rev-vdW-DF2//r2SCAN+rVV10 run on amorphous SiO2 with 4.1 OH per nm², (cyclopentadienyl)trimethoxohafnium adsorbed on a full inhibitor layer of bis(dimethylamino)dimethylsilane (bound by SiMe2(NMe2)2 + H* → SiC4H12N* + C2H7N; 2.1 per nm²), less one molecule per cell,, 1.45 nm² cell (remark: not checked against measurements; one patch of a glass that a learned potential made; the reference layer relaxed to a lower form; the slab has a lower form) finished: molecular adsorption energy, E(surface + molecule) − E(surface) − E(molecule) = -0.78 eV